Simulation summary

compound & space group & functional & result \\
\hline
cesium thallium cerium iodide (Cs$_{2}$TlCeI$_{6}$) & Fm-3m & r²SCAN+U & density 4.20 g/cm³; energy above competing phases 37 meV/atom \\
lutetium osmium iridium boride (Lu$_{2}$OsIr$_{3}$B$_{4}$) & C2 & r2SCAN & shear modulus 36 GPa; Young's modulus 102 GPa \\